Computed values

Within r2SCAN+rVV10 on rescaled rev-vdW-DF2 geometries, a single Mo-for-Ni substitution 0.1 Å under the mixed Ni–Si termination of NiSi(010) (lattice parameters b < a < c) (remark: the same calculation in rev-vdW-DF2 missed its lab check on pure metals) is found to have a substitution energy of Mo for Ni relative to solid Mo and ferromagnetic bulk Ni of 1.29 eV and an E_seg (vs. equivalent site 5.0 Å deep, negative when this site is preferred) of -0.53 eV. Within HSE06 on r2SCAN geometries, an O atom (bonded to 1 In, 2 Ga and 1 Zn at 1.84 to 2.26 Å) in amorphous InGaZnO4 quenched at 3 K/ps (defect-free, melt-quenched sample 7) (remark: such values missed their lab check; a learned potential made the glass) is found to have a ¹⁷O NMR quadrupolar coupling parameter C_Q of 2.15 MHz. Within GGA-PBEsol, the band of the bend of NH bonded to two Si (the lower in wavenumber of 2 such; one mode per cell) on amorphous Si3N4 with 4.3 F and 4.3 NH per nm² (1.2 nm² cell) (remark: such values missed their lab check in r2SCAN+rVV10; one small patch, and a learned potential made the glass) is found to have a ν̃_harm of 988 1/cm. HMe-amd adsorbed on Al-terminated θ-CuAl2(001) (HMe-amd: N,N'-dimethylacetamidine) was studied in rev-vdW-DF2 (remark: this method missed its lab check), where its adsorption energy, with more negative values meaning stronger binding equals -2.12 eV and its reaction energy to form it from the gases CH4, NH3 and H2 equals 2.43 eV. Within r2SCAN+rVV10, the reaction O-Zr(NEtMe)3* + H2O → O-Zr(NEtMe)2(OH)* + HNEtMe (co-reactant's ligand exchange; following O-H* + Zr(NEtMe)4 → O-Zr(NEtMe)3* + HNEtMe; the grafted Zr is bonded to one O and one OH of the surface) on α-cristobalite SiO2(101) with 4.9 single silanols per nm² (1.63 nm² cell) is found to have a zero-point vibrational energy (ZPVE) correction to the adsorption energy of the reactant before it reacts of 0.13 eV and a zero-point vibrational contribution to the energy of reaction, from isolated reactants to isolated products of 0.11 eV. the gas-phase protolysis Pt(MeCp)(CH3)3 + HCOOH → Pt(HCOO)(MeCp)(CH3)2 + CH4 was studied in ωB97X-D3(BJ), where its reaction entropy ΔS_r (298 K, 1 bar) equals -47.3 J/(mol K) and its change in zero-point energy on reaction equals -2.5 kJ mol⁻¹. Within RPBE//rev-vdW-DF2, HCOO(a) → HCO(a) + O(a) on the Mo(111) facet (remark: not checked against measurements) is found to have an energy of reaction with all species adsorbed separately of -0.05 eV. An O atom (bonded to 4 In; 3.07 Å from the defect) at an O vacancy (charge +2; the missing O was bonded to 2 In and 1 Zn; nearest metals In at 1.9 Å, Zn at 2.0 Å, In at 2.2 Å, In at 3.0 Å and In at 3.2 Å) in a-InZnO (In:Zn = 5:1) was studied in LAK on r2SCAN geometries (remark: such values missed their lab check; a learned potential made the glass; the structure isn't a minimum in HSE06), where its ¹⁷O NMR quadrupolar coupling parameter C_Q equals 2.82 MHz. The reaction MoCl4* → MoCl3* + Cl* (further dissociation; following MoCl5 → MoCl4* + Cl*; the grafted Mo is bonded to seven Co of the surface) on Co(0001) surface, no adsorbates or surface termination groups (0.84 nm² simulation cell) was studied in transition-state theory on RPBE//r2SCAN+rVV10 (remark: not checked against measurements), where its log k (base 10, s⁻¹), 100 °C equals 11.2, its log k (base 10, s⁻¹), 200 °C equals 11.6, its log k (base 10, s⁻¹), 300 °C equals 11.8 and its log k (base 10, s⁻¹), 400 °C equals 12.0. As in place of one Ir atom 2.2 Å below the stepped Ir(211) surface was studied in RPBE on rescaled rev-vdW-DF2 geometries (remark: the same calculation in rev-vdW-DF2 missed its lab check on pure metals), where its substitutional incorporation energy (As source: gaseous AsH3 minus 3/2 H2, Ir sink: crystalline Ir) equals 0.72 eV and its E_seg (vs. equivalent site 4.6 Å deep, negative when this site is preferred) equals -0.49 eV. Within LAK + Boltzmann transport with a constant mean free path, CaAg [Cmcm] (r2SCAN structure, axes a < c < b) (remark: the same calculation in r2SCAN missed its lab check) is found to have an apparent carrier concentration from the magnitude of the mean Hall coefficient at 295 K of 16.8 ×10²² cm⁻³ and a μ_H(295 K) per nm of mean free path of 0.281 cm² V⁻¹ s⁻¹. An O atom (bonded to 3 In and 1 Zn; 2.74 Å from the defect) at interstitial H (charge +1; as a hydroxyl; nearest metals Zn at 2.4 Å, In at 2.7 Å, Ga at 2.8 Å, In at 2.8 Å and Zn at 3.0 Å) in a-InGaZnO (In:Ga:Zn = 5:1:3) was studied in HSE06 on r2SCAN geometries (remark: such values missed their lab check; a learned potential made the glass), where its ¹⁷O NMR quadrupolar coupling parameter C_Q equals -3.04 MHz. CH3CH2CH2CH3(a) → CH3CH2CH2CH2(a) + H(a) on the Ni(111) facet was studied in r2SCAN+rVV10//rev-vdW-DF2 (remark: the same calculation in rev-vdW-DF2 missed its lab check), where its energy barrier for the surface reaction from the adsorbed initial state equals 0.86 eV and its E_TS relative to the gas-phase reactant equals 0.28 eV. Within rev-vdW-DF2, CH3CH2CH2CH3(ads) on Rh(211) is found to have a ZPE change on adsorption of -0.07 eV, a net QTAIM charge on the adsorbate of 0.01 e, a ΔΦ (after minus before adsorption) at one adsorbate per 1.07 nm² of -0.47 eV and a highest-frequency harmonic mode of the adsorbate of 3016 1/cm. Within rev-vdW-DF2, W(CO)6 adsorbed on Ru(0001), with a full layer of H in fcc hollows (coverage 0.99 per nm², intact) (remark: not checked against measurements) is found to have an E_ad (negative values indicate attraction to the surface) of -0.35 eV. the gas-phase dissociation SnMe3F⁺ → SnMe2F + CH3⁺ was studied in ωB97M-V//ωB97X-D3(BJ) (remark: not checked against measurements), where its fragmentation energy at 0 K equals 3.48 eV. The reaction Ru(tmm)(CO)3 → Ru(tmm)(CO)2* + CO (Ru(tmm)(CO)3 = tricarbonyl(trimethylenemethane)ruthenium) at a full inhibitor layer of bis(dimethylamino)dimethylsilane (bound by SiMe2(NMe2)2 + H* → SiC4H12N* + C2H7N; 3.1 per nm²), less one molecule per cell, on non-crystalline Ta2O5 with 4.7 surface OH groups per square nanometer (at a gas pressure of 10 Pa, in a 1.27 nm² simulation cell) was studied in transition-state theory on r2SCAN+rVV10 (remark: not checked against measurements; one patch of a glass that a learned potential made; other bonds change too; the slab has a lower form; with estimated vibrations), where its log10 of the prefactor of the reaction from the adsorbed state in s⁻¹ at 250 °C equals 12.8 and its log10 of the first-order rate constant for reaction of the adsorbed species, in s⁻¹, at 250 °C equals -4.7. the gas-phase reaction SiH3(NHiPr) → SiH3 + NHiPr was studied in PBE0-D3(BJ) (remark: not checked against measurements), where its BDE at 298 K equals 384.6 kJ mol⁻¹ and its ΔrS(298 K, 1 bar) equals 169 J/(mol K). Within PBEsol + Boltzmann transport with electron-phonon scattering, AlB2-type hafnium diboride (remark: the same calculation in r2SCAN missed its lab check on Hall coefficients for a constant mean free path) is found to have an ordinary R_H (B ∥ a, B → 0, 295 K) of -21.6 ×10⁻¹⁰ m³/C, a normal Hall coefficient at 295 K in a weak magnetic field parallel to c (negative for n-type conduction) of -12.1 ×10⁻¹⁰ m³/C, a directional mean of the ordinary Hall coefficient for ω_cτ ≪ 1 at 295 K (R_H < 0 for electrons) of -18.4 ×10⁻¹⁰ m³/C and a lattice-scattering-limited Hall mobility at 295 K based on averages over directions of 400 cm² V⁻¹ s⁻¹. Within ωB97M-V//ωB97X-D3(BJ), the gas-phase dissociative ionization e⁻ + P(iPr)Cl2 → P(iPr)Cl⁺ + Cl + 2 e⁻ (remark: not checked against measurements) is found to have a reaction threshold energy from thermochemistry at 0 K of 11.31 eV. the gas-phase dissociative ionization e⁻ + TiCl3(NEt2) → TiCl3⁺ + NEt2 + 2 e⁻ was studied in r2SCAN-D4//ωB97X-D3(BJ) (remark: not checked against measurements), where its reaction threshold energy from thermochemistry at 0 K equals 11.85 eV. An O atom (neighbours Ga at 1.86 Å (which has 3 O), In at 2.10 Å (6 O), In at 2.18 Å (5 O); 3.17 Å from the defect) at an O vacancy holding one H (charge 0; as H on metal; the missing O was bonded to 1 In and 2 Ga; nearest metals Ga at 1.8 Å, Ga at 2.0 Å, In at 2.1 Å, Ga at 3.6 Å and Ga at 3.6 Å) in a-InGaO (In:Ga = 1:5) was studied in r²SCAN (remark: not checked against measurements; a learned potential made the glass; it may ionize in a larger cell; this form is never the stable one in HSE06), where its A_iso(¹⁷O) equals -65.6 MHz, its ¹⁷O hyperfine coupling A_xx (smallest-magnitude principal value) equals -50.8 MHz, its ¹⁷O hyperfine coupling A_yy (intermediate-magnitude principal value) equals -51.6 MHz and its largest-magnitude principal component of the oxygen-17 hyperfine interaction equals -94.2 MHz. Within r2SCAN+rVV10, HBr over hydroxylated h-La2O3(0001) (hexagonal, 10.0 OH per nm²) (coverage 0.83 per nm², reacted: split into Br (on La) and H (on O), 1 Br-H bond opened) (remark: not checked against measurements; one of several forms of this termination; the surface is metastable, as it has a lower form; other products may be lower) is found to have a ΔE_ads, reactive, from the gas phase (exothermic < 0) of -2.41 eV. the gas-phase ligand exchange Pt(MeCp)(CH3)3 + Al(CH3)2Cl → Pt(MeCp)(CH3)2Cl + Al(CH3)3 was studied in ωB97X-D3(BJ), where its first reactant's reacting Pt–C bond length equals 2.05 Å, its first-reactant Mayer bond order for the Pt–C bond that undergoes reaction equals 0.95, its q_Hirshfeld(Pt) in the first reactant equals 0.49 e, its Al–Cl bond length (reacting bond, second reactant) equals 2.11 Å, its Mayer bond order of the reacting Al-Cl bond in the second reactant equals 1.14 and its Al Hirshfeld charge (reactant 2) equals 0.58 e. Within rev-vdW-DF2, the transition state for H penetration into the Cu(111) surface (end states: most stable surface site and most stable subsurface site down to 2.15 Å, moving atom: the most weakly adsorbed of 5 H per cell (9.9 nm⁻²), others remain adsorbed) (remark: the saddle leads to a state with another adatom moved) is found to have a h_H above the clean-surface top atomic plane of -0.07 Å, a shortest d(H–Cu) of 1.56 Å, a distance between H and its nearest H neighbour in the adsorbed layer of 2.14 Å and a Bader net atomic charge Q(H) of -0.24 e. Within HSE06//r2SCAN+rVV10, amorphous HfO2 with 6.7 OH per nm², after replacing 0.8 OH per nm² by Cl (1.20 nm² cell) (remark: one patch of a glass that a learned potential made) is found to have a surface-modification-induced change in vacuum level relative to the electrostatic potential at the slab center of 0.63 eV. Within ωB97M-V/SMD//B3LYP-D4, Si–H bond cleavage in the silicon cluster model Si(SiH3)3-H by NH2O⁻ in aqueous solution (3 extra explicit H2O, [etchant] = 1 M, associative pathway) (remark: this method missed its lab check) is found to have an E_el(reactant complex) − E_el(separated reactants) of -37.0 kJ mol⁻¹, an electronic energy of the Si–O bond-forming first transition state with respect to the separated reactants of -30.6 kJ mol⁻¹, an electronic energy of the intermediate adduct with respect to the isolated reactants of -47.8 kJ mol⁻¹, a relative electronic energy of TS2 (Si–H scission with H transfer, separated reactants = 0) of 24.2 kJ mol⁻¹ and an electronic energy of the product complex relative to the isolated reactants of -78.2 kJ mol⁻¹. The ligand transfer F* + TiCl4 → Cl* + TiFCl3, which hands Cl to a top Al atom (originally bonded to 5 F) on five-coordinate site of α-AlF3(01-12) (in-plane supercell area: 1.92 nm2) was studied in HSE06-D3(BJ)//r2SCAN+rVV10 (remark: r2SCAN+rVV10 missed its lab check on barriers; a higher saddle may lie on the way; a lower path may exist; the saddle may be that of another motion), where its intrinsic activation energy (relative to the adsorbed reactant) equals 1.09 eV, its transition-state energy relative to the separated reactants equals -0.40 eV and its energy barrier of the back reaction from the adsorbed products equals -0.02 eV. Within CCSD(T)//ωB97X-D3(BJ), gaseous SiH(SH) (name: hydrido(sulfanyl)silicon) (remark: not checked against measurements) is found to have an ionisation energy (vertical) of 9.21 eV, an IP_ad of 8.84 eV, a vertical electron affinity (VEA) of 0.60 eV, an adiabatic electron affinity of 0.80 eV and an anion VDE of 0.88 eV. gaseous SeBr2 (name: selenium dibromide) was studied in r2SCAN-D4//ωB97X-D3(BJ) (remark: not checked against measurements), where its ionisation energy (vertical) equals 8.76 eV, its IP_ad equals 8.73 eV, its vertical electron affinity (VEA) equals 1.22 eV, its adiabatic electron affinity equals 2.67 eV and its anion VDE equals 3.40 eV. Within r2SCAN+rVV10, layered hexagonal phase of Al0.75Sc0.25N with an yttrium cation fraction of 16.7%, constrained to stay flat (wz (0001) in-plane lattice, ε_∥ = +1%, 1 SQS, Al28Sc12Y8N48) is found to have an average volume per cation of 22.83 Å³, a ratio of lattice constants c/a of 1.360 and an average biaxial film stress σ_f (compressive negative) of -14.7 GPa. Within r2SCAN+rVV10, one Kr atom in amorphous AlN (at one cell's bottleneck, in a ring of 5 Al and 5 N atoms, centred 1.48 Å from the nearest atom of the undisturbed glass, closest contact Kr to Al 2.50 Å, at the transition state) (remark: a learned potential made the glass; bonds of the glass change; a lower path may be missing) is found to have a net atomic charge on Kr (Bader) of -0.14 e, a maximum displacement magnitude among the glass matrix atoms of 1.77 Å, a glass strain energy of 5.20 eV and a residual strain energy after gas removal of 0.18 eV.